When Mo2ZrN3 (P-3m1) is calculated with RPBE (remark: doubtful: it includes the strain energy of another functional's geometry), the formation energy from the elements is -0.4 eV/atom.
In the lab, FeSi (P213) shows a formation enthalpy of -19.2 kcal/mol (298 K, listed as formation energy). When ε-FeSi (P2_13) is calculated with MACE-MPA-0 (machine-learned potential), the formation energy from the elements is -0.5 eV/atom.
When GeO (phase not stated) is measured, the formation enthalpy is -261.9 kJ/mol (298 K). We ran rev-vdW-DF2 on GeO (Cmc21) and found that its formation energy from the elements is -1.2 eV/atom.
When ScGa2AlN4 (P-42m) is calculated with DFT (r2SCAN), the formation energy from the elements is -1.1 eV/atom.
We ran SevenNet-l3i5 (machine-learned potential) on Ti3NbSi8 (C222) and found that its formation energy from the elements is -0.6 eV/atom.
When Ag5Ge2 (R-3m) is calculated with DFT (r2SCAN) (remark: doubtful: it includes the strain energy of another functional's geometry), the formation energy from the elements is 0.2 eV/atom.
When SnZn4SeTe4 (R3m) is calculated with PET-OMAD-S (machine-learned potential), the formation energy from the elements is -0.2 eV/atom.
Measurements on CoSi (P213) find a formation enthalpy of -0.52 eV/atom (298 K). When CoSi (P6_3/mmc) (started as NiAs type) is calculated with MACE-MPA-0 (machine-learned potential), the formation energy from the elements is -0.4 eV/atom.
When Tl2Na3Ag3Se4 (Cm) is calculated with RPBE (remark: doubtful: it includes the strain energy of another functional's geometry), the formation energy from the elements is -0.5 eV/atom.
When CaBe2As2 (P-3m1) is calculated with DFT (LDA), the formation energy from the elements is -0.7 eV/atom.
We ran MACE-MPA-0 (machine-learned potential) on InGaAl2N4 (Pm) and found that its formation energy from the elements is -0.8 eV/atom.
When SrLaZnTaO6 (F-43m) is calculated with DFT (PBEsol), the formation energy from the elements is -3.0 eV/atom.